SCAN0 predicts that AlBP2 (space group P3m1, No. 156) (+2% uniaxial strain along [11-20]) has a computed electronic band gap of 1.9 eV. OFR2 gives Zr6NiInGa (space group P-6, No. 174) a computed electronic band gap of 0.0 eV. rev-vdW-DF2 predicts that In2PdNi (space group P4/mmm) (+4.5% shear strain between [001] and [100]) has a computed electronic band gap of 0.0 eV. DFT-HSE06 gives BaInZn2Ge (space group Imm2) a computed electronic band gap of 0.0 eV. DFT-HSE06 predicts that CdHgSe2 (space group P-4m2, No. 115) has a computed electronic band gap of 0.7 eV. r2SCAN+SOC gives TaPt3 (space group Pm-3m, No. 221) (on the lattice of TaRu3) a computed electronic band gap of 0.0 eV. B1WC gives Cd2ZnO3 (space group Cc, No. 9) a computed electronic band gap of 1.0 eV. DFT (LDA) predicts that Ba5P4 (space group Cmce) has a computed electronic band gap of 0.8 eV. optB88-vdW predicts that L10 VPt (+2% uniaxial strain along [001]) has a computed electronic band gap of 0.0 eV. DFT-HSE06 gives AlBN2 (space group P-4m2, No. 115) (at 5 GPa) a computed electronic band gap of 4.4 eV. DFT (LDA) predicts that Hg7S2Se2Te3 (space group R3m, No. 160) has a computed electronic band gap of 0.0 eV. DFT-HSE06 gives CoPd5GeSi2 (space group Amm2) a computed electronic band gap of 0.0 eV. r2SCAN+D3(BJ) predicts that C2H3AgClN (space group P21/m) (at 1.5 GPa) has a computed electronic band gap of 3.4 eV. DD-RSH-CAM predicts that KRbLaYTe4 (space group P2/m) has a computed electronic band gap of 2.5 eV. DFT-HSE06 predicts that Sn2Ge2STe3 (space group R3m, No. 160) (+1.5% biaxial strain in the (0001) plane) has a computed electronic band gap of 0.7 eV. SCAN predicts that La2InGa3Al4 (space group Amm2, No. 38) (+0.8% uniaxial strain along [001]) has a computed electronic band gap of 0.0 eV. DFT-HSE06 gives Sr2Au2ZnSi5 (space group Amm2) (+1% uniaxial strain along [100]) a computed electronic band gap of 0.0 eV. DFT-HSE06 gives Tl2Ga2AlAs5 (space group R3m) (on the lattice of Tl2Ga2AlSb5) a computed electronic band gap of 0.0 eV. DFT (LDA) predicts that Mg2CdZnO4 (space group Amm2, No. 38) has a computed electronic band gap of 1.3 eV. DD-RSH-CAM gives LuC3O6H3 (space group R3m, No. 160) a computed electronic band gap of 8.3 eV. DFT-PBEsol predicts that MgB2C2 (space group Pnnm, No. 58) (+3.6% shear strain between [010] and [001]) has a computed electronic band gap of 1.2 eV. DFT-r2SCAN predicts that MgZnIn (space group F-43m, No. 216) (on the lattice of MgAuIn) has a computed electronic band gap of 0.0 eV. DFT (LDA) predicts that 8H-carborundum has a computed electronic band gap of 1.7 eV. In the lab, it shows a band gap of 2.86 eV (8H, indirect, exciton gap). DFT-HSE06 gives LaTaN2O (space group Ima2) a computed electronic band gap of 1.9 eV. Experimentally, LaTaN2O (perovskite) has an optical gap of 2.0 eV (powder, from absorption onset wavelength, diffuse reflectance). DFT-HSE06 predicts that CsYSeTe (space group R3m, No. 160) has a computed electronic band gap of 2.1 eV. DFT-HSE06 predicts that Zn2Ge2P3Bi (space group C2) has a computed electronic band gap of 1.2 eV. GW (G₀W₀@HSE06) gives GaAlN2 (space group Pmmn) (-3% biaxial strain in the (100) plane, other dimensions held) a computed electronic band gap of 4.4 eV. DFT-HSE06 gives CoCu2 (space group P-62m, No. 189) a computed electronic band gap of 0.0 eV. GAM predicts that Nb2AuC (space group R-3m) has a computed electronic band gap of 0.0 eV. BLYP gives WRuAl2 (space group Cmcm, No. 63) a computed electronic band gap of 0.0 eV. DFT-PBEsol predicts that In3AlSb2As2 (space group Pmm2) has a computed electronic band gap of 0.0 eV. MVS predicts that LuNa2GaS4 (space group I-4, No. 82) has a computed electronic band gap of 3.9 eV.